First-principles data

formula  space group  method  remark  energy of mixing from BeCdSn2As4 and BeCdSn2Sb4 in the I-42m structure [meV/atom]
orthorhombic BeCdSn2Sb2As2  No. 42  LDA  doubtful: it includes the strain energy of another functional's geometry  22.33